Simulation summary

When one Ti atom on a free-standing trigonal-prismatic (1H) MoS₂ monolayer with two adjacent S top-bottom pairs missing (where it lands, in a periodic sheet of 77 atoms) is calculated with HSE06+rVV10 on r²SCAN+rVV10 geometries, the highest occupied molecular orbital (HOMO) energy with respect to the vacuum on the atom's side of the sheet is -5.87 eV and the E_LUMO vs. vacuum level on the side with the atom is -4.61 eV.

We ran HSE06+rVV10 on r²SCAN+rVV10 geometries on Co adatom on a free-standing h-BN monolayer with a 21.8° 5-7 grain boundary with B-B bonds (where it lands from above, in a periodic sheet of 96 atoms) (remark: the cell has a second, opposite boundary) and found that its highest occupied molecular orbital (HOMO) energy with respect to the vacuum on the atom's side of the sheet is -4.03 eV and its E_LUMO vs. vacuum level on the side with the atom is -2.38 eV.